Q: What does PET-OMAD-S (machine-learned potential) give for cubic AlLaO3 (+2% axial strain in the [110] direction)?
A: The lowest optical phonon at the zone centre (negative if imaginary) is -79.74 cm⁻¹.